Computed values

Dissolved In in TaSi2 [P6222] (rich limits set by the pure elements or spontaneous vacancies, ignoring other compounds) was studied in r2SCAN (remark: not checked against measurements), where its Ta-rich equilibrium activation enthalpy of interstitial diffusion, with its most stable site as the zero of energy equals 6.67 eV and its Si-rich equilibrium activation enthalpy of interstitial diffusion, with its most stable site as the zero of energy equals 5.98 eV.
Within ωB97M-V/SMD//B3LYP-D4, the first transition state in aqueous cleavage of the Si-Ge bond of SiH(GeH3)2-GeH3 (cluster model of SiGe) by HF2⁻ with NH4⁺ (3 further explicit waters, etchant at 1 mol/L, its parts already together, associative path; at this point: Si-F forms and 2 H transfers) is found to have a Wiberg bond index of the Si–Ge bond to the leaving group of 0.82, a partial charge on the central Si from IAO population analysis of 0.40 e, an IAO partial charge of the leaving germanium atom of 0.06 e and a WBI(Si–F, forming) of 0.22.
Within RPBE//rev-vdW-DF2, the HCO adsorbate on Mo(110) precovered with ethylcyclopentadienyl at an areal density of 2.3 nm⁻² (in-plane cell area 1.75 nm²) (remark: the same calculation in rev-vdW-DF2 missed its lab check on clean surfaces) is found to have a formation energy relative to CH4(g), H2O(g) and H2(g) of 1.44 eV.
The reaction O-Sn(NMe2)3* + OH → O-Sn(NMe2)2(OH)* + NMe2 (ligand's substitution by a radical; following O-H* + Sn(NMe2)4 → O-Sn(NMe2)3* + HNMe2; the grafted Sn is bonded to one O and one OH of the surface) on hydroxylated rutile SnO2(110) at terminal and bridging OH coverages of 4.7 and 4.7 per nm² (A = 1.29 nm² per surface cell) was studied in r2SCAN+rVV10 (remark: sensitive to the slab's thickness; the starting surface has a lower form), where its length of the newly formed Sn-O bond in the product equals 1.99 Å.
Within HISS + one-dimensional multiphonon theory with HSE06 coupling, a gallium vacancy adjacent to a hydrogen interstitial in monoclinic gallia (Ga site, CN = 4 (O), d_avg = 1.84 Å, M = 1 μB (q = -1), 0 μB (q = -2), metastable at q = -2) (remark: such values missed their lab check badly, and real capture can be far faster) is found to have an electron trapping cross-section at room temperature, direct multiphonon mechanism, trap charge -1 before capture of 1.2e-19 cm².
Within HSE06 on r2SCAN geometries, Zn2SnO4 (P4122) with 12.5% of the Zn sites occupied by Zr (3.1×10²¹ cm⁻³) (periodically repeated neutral dopants, site with 4 O neighbors and point symmetry 1, r2SCAN lattice constants of the pristine host, no SOC) (remark: not checked against measurements; the host is distorted throughout the cell; another form is close in energy, and other methods may prefer it; one dopant per cell can't show mixed charge states) is found to have a number of free carriers each dopant contributes to the host bands of 0.00.
An In atom (neighbours O at 2.10, 2.14 and 2.17 Å; nearest metal Ga at 2.96 Å; 1.73 Å from the defect) with the most spin in its sphere at an O vacancy holding one H (charge 0; as H on metal; the missing O was bonded to 2 In and 1 Ga; nearest metals Ga at 1.6 Å, In at 1.7 Å, Ga at 3.3 Å, In at 3.4 Å and Zn at 3.5 Å) in In-Ga-Zn oxide (amorphous, 2:1:2 metal atomic ratio) was studied in r2SCAN (remark: not checked against measurements; a learned potential made the glass; it may ionize in a larger cell; this method's Ga and In couplings were 30 to 70% too small in two measured radicals; the isotropic part lacks core polarization; this form is never the stable one in HSE06), where its a_iso(¹¹⁵In) equals 6171 MHz, its principal value of A(¹¹⁵In) with the smallest magnitude equals 6081 MHz, its ¹¹⁵In A-tensor principal value (middle by absolute value) equals 6083 MHz and its principal hyperfine parameter Aii of ¹¹⁵In (largest in magnitude) equals 6348 MHz.
Within r2SCAN, a Zn atom (bonded to 5 O at 1.96 to 2.23 Å) in a-InGaZnO4 obtained at a quenching rate of 3 K ps⁻¹ (undefected host, quenched structure no. 6) (remark: such values missed their lab check; a learned potential made the glass) is found to have a ⁶⁷Zn NQCC (C_Q) of -14.6 MHz and an asymmetry ηQ of the quadrupole coupling tensor of 0.41.